a shorted capacitor of polar (Pca21) Hf0.5Zr0.5O2 (001) between Ti-ended TiN(111) electrodes, 8 cation planes thick, ordered alloy, rock-salt TiN strained to fit the film, abrupt single-domain model, polarization counted from cubic fluorite, with V in place of all the outermost cations and 1/2 O added for each outermost cation at its top interface, polarized toward the top interface
functional: r2SCAN+rVV10
remark: not checked against measurements; sensitive to spin
electric displacement field in the film's middle: 64.9 μC/cm²

shorted capacitor of tetragonal (P42/nmc) ZrO2 (100) between O-ended RuO2(100) electrodes, 8 cation planes thick, clamped to the polar phase's lattice, pseudocubic indices, fourfold axis in the plane along the polar phase's long axis, rutile RuO2 strained to fit the film, single domain
functional: r2SCAN+rVV10
remark: not checked against measurements; an electrode reconstructed; an interface reacted; sensitive to spin
electric displacement field in the film's middle: 0.3 μC/cm²